Computed values

## wurtzite GaN with Fe on 4.17% of the cation sites, stress-free, one quasi-random Ga46Fe2N48 cell, uniform polarization reversal through the layered hexagonal structure
HSE06 on r2SCAN+rVV10 geometries results
calculated bandgap (at the transition state): 2.72 eV

## Al(CH$_3$CH(CH$_2$)CH$_3$)F$_2$* -> AlF$_2$* + CH$_3$CH(CH$_2$)CH$_3$* on D023-ZrAl$_3$(110), Al terminated
rev-vdW-DF2 results
remark: this method puts whole depositions too far uphill
reaction energy for separately adsorbed reactants and products: 0.47 eV

## 4H-SiC, molybdenum interstitial ($\mathrm{Mo_{i}}$), 4H polytype, charge +2, spin 1, about Cs symmetry, nucleus: Mo with 6 C at 2.13 to 2.30 Å and 6 Si at 2.20 to 2.57 Å, part of the defect and with the most spin
HSE06 results
remark: transition-metal guests' couplings missed their lab check; the ground state is unsure; the orbital term is left out, and may be large
a$_{iso}$ for molybdenum-95: 53.1 MHz
molybdenum-95 axial hyperfine coupling b (A∥ = a + 2b): -9.91 MHz

## the reaction Pt(acac)2(g) + 2 BH3(g) → Pt(s) + 2 BH2OC(CH3)(CHC(CH3)(O))(g) + H2(g), acac: acetylacetonate
ωB97M(2) with measured sublimation enthalpies results
remark: the same calculation in ωB97M-V missed its lab check
ΔH_298K for the reaction: -5.03 eV

## Si_2Ge≡Ge• dangling bond with added Cl, near the SiO$_2$/relaxed Si$_{0.25}$Ge$_{0.75}$(001) interface, depth in Si$_{0.25}$Ge$_{0.75}$ = 1.4 Å, relative to interface 1
HISS results
remark: one site in one model; the site was built around H, so may be tight; a lower structure may be missing; not checked against measurements
passivation reaction energy relative to Cl$_2$ molecules, with the Fermi level at Si$_{0.25}$Ge$_{0.75}$ midgap (negative if exothermic): -1.76 eV
HCl-based passivation reaction energy with 1/2 H$_2$ by-product (negative if exothermic), Fermi energy at mid-gap of Si$_{0.25}$Ge$_{0.75}$: -0.74 eV

## amorphous form of Ga$_2$O$_3$, O atom (bonded to 3 Ga; 3.19 Å from the defect) at an O vacancy holding one H (charge -1; as H on metal; the missing O was bonded to 3 Ga; nearest metals Ga at 1.5 Å, Ga at 1.7 Å, Ga at 2.0 Å, Ga at 3.1 Å and Ga at 3.3 Å)
r2SCAN results
remark: not checked against measurements; a learned potential made the glass; metals trap two of the electrons; without the cell's charged background, about 0.2 eV higher per unit of positive charge; with the core hole its sign may differ
initial-state contribution to the O 1s binding energy shift from the average over O atoms in the defect-free film: -0.22 eV
ΔE$_B$(O 1s, initial state) with respect to the same site in the defect-free cell: -0.39 eV

## oxygen vacancy near the HfO$_2$/Si(001) interface, 2.7 Å inside the amorphous HfO$_2$ layer from interface 1, the top (001) Si face
r2SCAN results
remark: one site in one model; one charge is only metastable; a nearby site is lower; a lower state of another sort isn't counted; a lower structure may be missing; the same calculation in HSE06 missed its lab check
Fermi energy relative to the Si VBM at which charge states +2 and +1 are equally stable: 1.32 eV
Fermi energy relative to the Si VBM at which charge states +2 and 0 are equally stable: 1.19 eV

## Ga on Si's site near the interface of SiO2 on the polar faces of Al0.25Ga0.75N, 1.8 Å into the amorphous SiO2 from interface 1, the metal face, (0001), of Al0.25Ga0.75N against SiO2, at a site bonded to 4 O
TASK results
remark: one site in one model; one charge is only metastable; involves a charge at which the stack's own anions bond to each other; the same calculation in HSE06 missed its lab check
E$_t$ − E$_v$ (+1/0), Al$_{0.25}$Ga$_{0.75}$N: -0.15 eV

## a-SiOCN (11 at.% H, Si$_{40}$O$_{40}$N$_{18}$C$_{10}$H$_{14}$ supercell), reaction Si-O + CH3OH → Si-OCH3 + H-O of one molecule with one Si-O bond, representative scissile bond of 1.64 Å, attacked Si center bearing 2 O and 2 C, departing O 2-fold coordinated by Si with a bond angle of 120°
r2SCAN on r2SCAN+rVV10 geometries results
remark: barely checked against measurements; the glass is a bond-switching model; other bonds change too; probably about 0.2 eV too low, to judge by coupled cluster on molecules; the attacked bond doesn't fully break
ΔE‡ (relative to the separated gas molecule and glass): 2.38 eV
E$_a$ (from the molecule's lowest state next to the bond): 2.79 eV

## baddeleyite-type HfO$_2$, tin–lutetium complex (SnHf–LuHf), charge state +1, total spin 1, approximate point group C1
HSE06 results
total spin-up minus spin-down population of the Hf atoms: -0.06 electrons
total spin-up minus spin-down population of the Lu atoms: 0.01 electrons
total spin-up minus spin-down population of the O atoms: 2.06 electrons
total spin-up minus spin-down population of the Sn atoms: -0.01 electrons

## indium gallium oxide (amorphous, 1 In per 1 Ga), O atom (bonded to 1 In and 2 Ga at 1.85 to 2.15 Å), defect-free, melt-quenched sample 6
r2SCAN with semicore states results
remark: such values missed their lab check; a learned potential made the glass
electric quadrupole coupling constant C_Q of the O-17 nucleus: 4.99 MHz

## hydroxylated wurtzite ZnO(0001) (5.6 bridging OH/nm²), surface Zn atom (bonded to H and 3 O; 1.4 Å below the adsorbate-free surface's top heavy atom) beside reacted B2H6 (rearranged), adsorbate coverage of 0.92 per nm²
PBEsol ΔSCF on r2SCAN+rVV10 geometries results
remark: its lab check passed, but had no case like this; the slab has an unscreened polarization field; the slab's own field lowers the top's lines by roughly 0.2 eV against the substrate's; other products may be lower
Zn 2p3/2 binding energy shift relative to the substrate peak: 0.37 eV

## gas-phase dissociative ionization e⁻ + TeMe(NEt2) → TeMe + NEt2⁺ (rearranged) + 2 e⁻
CCSD(T)//ωB97X-D3(BJ) results
remark: not checked against measurements
thermochemical onset at 0 K: 6.84 eV

## indium gallium oxide (amorphous, 3 In per 1 Ga), O atom (of those within 4 Å) whose 1s level changes most at an O vacancy holding one H (charge +1)
LAK ΔSCF on r2SCAN geometries results
remark: not checked against measurements; a learned potential made the glass; without the cell's charged background, about 0.2 eV higher per unit of positive charge; some sites aren't minima in HSE06; some sites include a lasting rearrangement of the glass
mean O 1s binding energy of 24 sites minus that of all O atoms in the defect-free film: 0.20 eV
lowest O 1s core-level shift among 24 sites, relative to the mean O 1s binding energy of the defect-free film: -0.57 eV
O 1s BE shift vs. the defect-free film's O mean (highest of 24 sites): 0.87 eV
O 1s core-level binding energy shift relative to the O average in the defect-free film, averaged over the 4 sites bonded to 2 In and 1 Ga: 0.09 eV
mean O 1s binding energy of the 4 sites bound to 3 In minus that of all O atoms in the defect-free film: -0.02 eV
O 1s core-level binding energy shift relative to the O average in the defect-free film, averaged over the 5 sites bonded to 3 In and 1 Ga: 0.35 eV

## hydroxylated m-ZrO$_2$($\bar{1}$11) slab with 4.5 bridge-bonded OH per nm² of surface, Cl atom (bonded to Al, and to Zr of the surface) of intact adsorbed AlCl3, adsorbate coverage of 0.75 per nm²
r2SCAN on r2SCAN+rVV10 geometries results
remark: a bond of the surface opens
Bader effective charge of chlorine in the ground state: -0.78 e
atoms-in-molecules (AIM) charge on Cl with the core vacancy present and its charge counted: -0.02 e
Bader electron gain ΔN of the adsorbate in response to core ionization (overestimates the transferred charge): 0.18

## fluorine substituting for oxygen in amorphous gallium zinc oxide with Ga:Zn = 1:5, O site with bonds to Ga (1.80, 1.82 Å) and Zn (1.96 Å) before defect formation, ε$_F$ at the CBM, μ = ½E(F$_2$) and ½E(O$_2$)
HISS results
remark: a learned potential made the glass; not checked against measurements; one site in one model; includes a lasting rearrangement of the glass
formation energy in charge state +1: -0.27 eV

## fully H-covered Si(111) (one terminal H per top Si), O atom (in C3H7O; bonded to C, and to Si of the surface) of reacted acetone (turned into C3H7O (with H from the slab, on Si)), adsorbate coverage of 0.87 per nm²
r2SCAN+rVV10 results
remark: other products may be lower
O–C bond length: 1.44 Å
d(O–Si_surf): 1.65 Å
height above the topmost non-hydrogen atom of the adsorbate-free surface: 1.7 Å

## hexagonal TaB$_2$ (No. 191), interstitial rhodium ($\mathrm{Rh_{i}}$) diffusion
RPBE on r2SCAN geometries results
remark: not checked against measurements
migration energy in the (001) plane: 4.12 eV
upper bound on the migration barrier for three-dimensional diffusion: 4.21 eV
dissolution energy of Rh at the rate-limiting saddle point (reference: bulk rhodium): 9.45 eV
ΔE (true interstitial − most stable form, on a host atom's site): 3.94 eV
diffusion barrier between interstitial sites, excluding paths that rest on a host atom's site: 0.19 eV

## gallium zinc oxide (amorphous, 5 Ga per 1 Zn), Ga atom (bonded to 4 O; 3.33 Å from the defect) at an O vacancy holding one H (charge -1; as H on metal; the missing O was bonded to 2 Ga and 1 Zn; nearest metals Ga at 1.4 Å, Ga at 1.8 Å, Zn at 2.8 Å, Ga at 3.2 Å and Ga at 3.3 Å)
HSE06 on r2SCAN geometries results
remark: such values missed their lab check; a learned potential made the glass; metals trap two of the electrons; the sign means little, as η is near 1
⁷¹Ga quadrupole coupling constant (C_Q): -18.0 MHz

## sapphire (Al$_2$O$_3$), beryllium replacing aluminum (BeAl), charge state +3, Be relaxed off-center
r2SCAN + T-matrix results
remark: not checked against measurements; the defect's scattering is probably a little low; a charged defect's resonance can depend on the cell's size
lowest resonance frequency of phonon scattering from scattering phase shifts, sharp and broad resonances alike: 4.7 THz

## aqueous cleavage of the Si-O bond of Si(CH$_2$NH$_2$)(OH)$_2$-OSiH$_3$ (a cluster model of a low-k film or a silane's monolayer) by OH⁻, 3 extra explicit H2O, [etchant] = 1 M, associative pathway
ωB97M-V/C-PCM//B3LYP-D4 results
remark: this method missed its lab check
Gibbs free energy of the reactant complex relative to the separated reactants at 25 °C: -19.4 kJ mol⁻¹
ΔG‡(TS1) vs. separated reactants (Si–O formation + H transfer, 25 °C): 38.4 kJ mol⁻¹
Gibbs free energy of the intermediate (adduct) relative to the separated reactants at 25 °C: 7.9 kJ mol⁻¹
G(TS2) − G(separated reactants) for the Si–O bond-breaking step at 25 °C: 25.2 kJ mol⁻¹
Gibbs free energy of the product complex relative to the separated reactants at 25 °C: -5.0 kJ mol⁻¹

## wurtzite AlN (P63mc), Ca on Al's site next to interstitial H, net spin 1 μB at charge -1 and 0 μB at charge -2
HSE06 + one-dimensional multiphonon theory results
remark: one charge is never the lowest (negative U); the pair isn't bound at some charges; such values missed their lab check badly, and real capture can be far faster
σ$_n$ (direct multiphonon, 300 K, q = -1): 8.5e-20 cm²
σ$_n$ (direct multiphonon, 150 K, q = -1): 9e-21 cm²
σ$_n$ (direct multiphonon, 450 K, q = -1): 4.4e-19 cm²
direct multiphonon rate coefficient for electron capture at T = 300 K into the defect with initial charge q = -1: 1.8e-12 cm³/s
local Arrhenius activation energy of the electron-capture cross-section σ$_n$ at about 300 K, trap charge -1 before capture: 0.10 eV

## ferroelectric LiNbO$_3$, iron interstitial ($\mathrm{Fe_{i}}$), chemical potentials referenced to the elemental phases
rev-vdW-DF2 with HSE06 band edges results
remark: a lower state may be missing; the guest may have taken a host atom's site; not checked against measurements
energy of defect formation with the Fermi level at the gap centre: -0.80 eV
stable charge state q at midgap E$_F$: 3 e

## the reaction CH3CH2OH* → CH3CHOH* + H* on Ir(111) precovered with 2.5 Me-amd per nm², 1.61 nm² cell, Me-amd: N,N'-dimethylacetamidinate
optB88-vdW//rev-vdW-DF2 results
remark: not checked against measurements
reaction energy for separately adsorbed reactants and products: 0.07 eV

## (0001) face of ruthenium with 25% of its hcp hollows filled by oxygen in a 2×2 superstructure, Cl atom (bonded to W; one of 2 alike) of intact adsorbed WOCl4, adsorbate coverage of 0.99 per nm²
r2SCAN ΔSCF on r2SCAN+rVV10 geometries results
remark: its lab check passed, but had no case like this; at best metastable, as a reacted form is lower
BE(Cl 2p3/2) relative to the Fermi edge with single-line experimental calibration: 197.93 eV

## initially bare GaAs(110), after adsorbing 17.7 Cl per nm², 1.35 nm² cell
rev-vdW-DF2//r2SCAN+rVV10 results
remark: a rebuilt layer, which a real surface needn't reach; r2SCAN+rVV10 missed its lab check on level shifts
E$_{vac}$(modified) − E$_{vac}$(unmodified), each relative to the potential deep in the slab: 1.66 eV

## ZB ZnS(110) at a coverage of 1 H$_2$S per top-layer Zn (2/3 as H$_2$S*, 1/3 as SH* + H*), band of the wag of SH2 bonded to Zn (mixed with the rock of SH2 bonded to Zn; the lower in wavenumber of 2 such; 2 modes per cell) at the reacting site before the step S-H* + HfCl4 → S-HfCl3* + HCl, 1.2 nm² supercell
rev-vdW-DF2 results
remark: not checked against measurements
IR band intensity per simulation cell (electric field along the surface normal): 6.1 km/mol

## amorphous InGaZnO4 (cooled at 270 K/ps), O atom (of those within 4 Å) whose 1s level changes most at an O vacancy (charge +2)
LAK ΔSCF on r2SCAN geometries results
remark: not checked against measurements; a learned potential made the glass; without the cell's charged background, about 0.2 eV higher per unit of positive charge; some sites aren't minima in HSE06; some sites include a lasting rearrangement of the glass
mean O 1s binding energy of 34 sites minus that of all O atoms in the defect-free film: 0.60 eV
lowest O 1s core-level shift among 34 sites, relative to the mean O 1s binding energy of the defect-free film: -0.99 eV
O 1s BE shift vs. the defect-free film's O mean (highest of 34 sites): 1.42 eV

## monoclinic As$_2$Se$_3$ (No. 12), platinum interstitial ($\mathrm{Pt_{i}}$)
DD-RSH-CAM results
remark: a lower state may be missing; this method missed its lab check
maximum stable charge state, q$_{max}$: 2 e
q$_{min}$ (lowest stable charge state): -2 e

## cleavage of the Si–Si bond in the Si cluster model Si(SiH$_3$)$_3$-SiH$_3$ by aqueous NH$_2$O⁻, 3 extra explicit H2O, [etchant] = 1 M, associative pathway
PBE0-D3(BJ)/SMD//B3LYP-D4 results
remark: this method missed its lab check; the change with temperature is unreliable
log10 of the pseudo-first-order Eyring rate constant per bond in s⁻¹ at 80 °C and 1 mol/L etchant: -3.2

## cubic HfN (No. 225), freestanding 1.69 nm (111) film, 13 atomic planes, top and bottom surfaces terminated by hafnium
r2SCAN results
remark: magnetic here, unlike the bulk, perhaps spuriously; functionals differ widely on its moments
DOS at E$_F$: 0.323 states/(eV atom)

## cation–anion codoped Pca2₁ ZrO$_2$ (Sc on 6.25% of cation sites, H on 3.12% of anion sites), fully relaxed, single Zr$_{30}$Sc$_2$O$_{62}$H$_2$ SQS
LDA results
remark: not checked against measurements
a: 5.201 Å
cell length b: 5.012 Å
lattice parameter c: 5.033 Å